DFT results

the WSi2(001)/CuRhO2(10-14) interface was studied in r2SCAN+rVV10 (remark: this method failed a lab check: work of separation), where its work of separation equals 2.79 J/m².

the Ni3Sn4(100)/TiO2(112) (I41/amd) interface was studied in r2SCAN+rVV10 (remark: this method failed a lab check: work of separation), where its work of separation equals 0.81 J/m².

the Cu3VSe4(110)/CdZnTe2(100) [zincblende (110)] interface was studied in r2SCAN+rVV10, where its work of separation equals 0.43 J/m².

Within r2SCAN+rVV10, the AuSn(10-11)/Cu2CdSiTe4(001) interface (remark: this method failed a lab check: work of separation) is found to have a work of separation of 0.53 J/m².

I41md NbP(001) on Fm-3m Yb(100) was studied in r2SCAN+rVV10 (remark: the work of separation missed its lab check), where its work of separation equals 2.09 J/m².

Within r2SCAN+rVV10, the NiSb2(010)/Gd3NbO7(100) interface (remark: this method failed a lab check: work of separation) is found to have a work of separation of 0.92 J/m².

the TaN(10-10) (P-62m)/KMnF3(111) interface was studied in r2SCAN+rVV10 (remark: this method failed a lab check: work of separation), where its work of separation equals 1.93 J/m².

TiAl(101) deposited on HfC(110) was studied in r2SCAN+rVV10, where its work of separation equals 4.85 J/m².

Within r2SCAN+rVV10, the Ni3Sn4(100)/Cd(0001) interface (remark: the work of separation and contact potential missed their lab checks) is found to have a work of separation of 1.40 J/m² and a contact potential of 0.68 eV.

Within r2SCAN+rVV10, the BP(111)B/KLaO2(0001) interface is found to have a work of separation of 0.31 J/m², a shortest distance across of 3.27 Å and an interface dipole of 2.34 eV.

the NbP(001)/AuSn4(010) interface was studied in r2SCAN+rVV10 (remark: the work of separation and contact potential missed their lab checks), where its work of separation equals 1.53 J/m² and its contact potential equals 0.25 eV.

Within r2SCAN+rVV10, the Si(111)/AgScSe2(10-10) interface is found to have a work of separation of 1.91 J/m² and an interface dipole of -0.13 eV.

Within r2SCAN+rVV10, the HfO2(001) (Pbca)/SiO2(110) (I-42d) interface is found to have a work of separation of 1.52 J/m² and an interface dipole of 0.31 eV.

Within r2SCAN+rVV10, the trigonal GeO2(10-11)/RbH(110) interface is found to have a work of separation of 1.35 J/m² and an interface dipole of 3.17 eV.

Within r2SCAN+rVV10, the LiAlGe(110)/Cu2O(110) interface is found to have a work of separation of 1.67 J/m² and an interface dipole of -0.38 eV.

Within r2SCAN+rVV10, the TaAs(001)/NdTe(100) interface (remark: the work of separation and contact potential missed their lab checks) is found to have a work of separation of 1.18 J/m² and a contact potential of 1.20 eV.

Within r2SCAN+rVV10, the cubic ZnS(111)A/YOF(0001) interface is found to have a work of separation of 0.69 J/m², a shortest distance across of 2.16 Å and an interface dipole of 0.55 eV.

Within r2SCAN+rVV10, the TlI(010)/SiC2N4(111) interface is found to have a work of separation of 0.08 J/m².

the TiC(100)/NbAs(001) interface was studied in r2SCAN+rVV10 (remark: the work of separation and contact potential missed their lab checks), where its work of separation equals 1.58 J/m² and its contact potential equals 0.20 eV.

I-42d MgGeAs2(001) on R-3 Ba2BiSbO6(01-12) was studied in r2SCAN+rVV10, where its work of separation equals 1.45 J/m² and its interface dipole equals 1.25 eV.

Within r2SCAN+rVV10, the AlInAs2(001) [zincblende (100)]/PtP2(100) interface is found to have a work of separation of 1.60 J/m².

the cubic C(110)/B6P(10-11) interface was studied in r2SCAN+rVV10, where its work of separation equals 3.82 J/m² and its interface dipole equals 0.01 eV.

the ZrGeTe4(010)/Pb2ZrTiO6(100) [perovskite (110)] interface was studied in r2SCAN+rVV10, where its work of separation equals 0.22 J/m², its shortest distance across equals 2.95 Å and its interface dipole equals 0.25 eV.

Within r2SCAN+rVV10, the Ni3Sn4(100)/ZnGeN2(120) interface (remark: this method failed a lab check: work of separation) is found to have a work of separation of 1.83 J/m².